Simulation summary

RuCo3Al4 (P4/mmm); r²SCAN; cell length a: 2.870 Å; c: 11.46 Å; mass per unit volume: 6.786 g/cc; nearest-neighbor distance averaged over all atoms: 2.473 Å
Pt4CoAl5 (P4/mmm); PBEsol; B0: 197 GPa
C26H8F4N4S2 (P2_1/c), under 1.5 GPa pressure; sX-LDA; computed lowest direct band-gap energy E_dir: 0.497 eV
NiVO4 (C2/m), uniaxial strain ∥ [010]: +3%; LDA; net magnetization: 0.08 μB/atom
Ru2MoAl7Co (Cm); HSE06; electronic DOS in a window of about ±0.4 eV centered on the Fermi energy: 0.157 states/eV per atom; electron spin polarization in an energy window around EF: -9.83 %; maximum atom-resolved spin moment: 1.856 μ_B
CoCrS2Br2, two-dimensional structure; PBEsol; maximum atom-resolved spin moment: 2.815 μ_B
Ba2AuAg3Ge4 (P-4m2); r²SCAN; average volume per atom: 23.0 Å³/atom
TaMo3Ru10Co2 (I4/mmm); r²SCAN; average volume per atom: 13.8 Å³/atom
AlBPSb (Pm), -3% biaxial strain in (001), no Poisson relaxation; HSE06; computed bandgap: 0.00 eV
Sr2GaTaO6 (I4/m); r²SCAN; formation energy: -3.08 eV atom⁻¹
LaSI (R-3m); rev-vdW-DF2; average volume per atom: 34.9 Å³/atom
Na2SiMoN4 (I-4), under biaxial strain of +3% in the (001) plane; r²SCAN; E_strained − E_unstrained: 8.455 meV atom⁻¹; half-trace of the in-plane stress tensor (compression negative): 3.281 GPa